Hf1 S5 Te1 Zr2 in #1, -1% biaxial strain parallel to (001) by r2SCAN+D3(BJ) (remark: doubtful) -> electron effective mass m* 0.57 m0
Sc2Y2GaN5 in R-3m by optB88-vdW -> electron effective mass m* 0.29 m0
Cd2Zn5S7 in R3m by DFT (PBEsol) -> electron effective mass m* 0.16 m0
Ge1 Mg3 O7 Zn3 in #160 by DFT (r2SCAN) (remark: doubtful) -> electron effective mass m* 0.86 m0
Li1 Na1 Nb2 Te4 in #164 by mBEEF -> electron effective mass m* 0.52 m0
C₃H₉ClSn in #11, pressurized to 2 GPa by HSE06+D3 -> electron effective mass m* 1.32 m0
Ba2 Ca1 O1 P2 Sr1 in #67 by DFT (r2SCAN) -> electron effective mass m* 0.26 m0
BaAs2O6 in C2/c by DFT (PBEsol) -> electron effective mass m* 0.47 m0
Ag1 Br7 Rb2 in #139 by vdW-DF-C09 -> electron effective mass m* 0.24 m0
Ba1 Ca5 O6 in #12 by hybrid DFT (HSE06) (remark: doubtful) -> electron effective mass m* 0.54 m0
brookite (TiO₂), +5.4% shear, axes [001] and [100] by DFT (PBEsol) -> electron effective mass m* 1.46 m0 [experiment: unstrained TiO2 (anatase, I41/amd): electron mass 1 m_e (smallest effective mass, slightly oxygen-deficient)]
Ca2 Ge1 S8 Sn1 Sr4 in #12 by DFT (r2SCAN) (remark: doubtful) -> electron effective mass m* 0.45 m0
AgGaSe2O8 in C2/m by DFT (PBEsol) -> electron effective mass m* 0.41 m0
K4 Mg2 Si1 Sn1 in #38 by mBEEF -> electron effective mass m* 0.26 m0
Ba1 Nb2 O6 in #51 by DFT (PBEsol) (remark: doubtful: the result may have an error that comes from the set-up or the analysis) -> electron effective mass m* 0.62 m0
Al3 As1 In1 P2 Sb1 in #8 by r2SCAN+D3(BJ) (remark: doubtful) -> electron effective mass m* 0.17 m0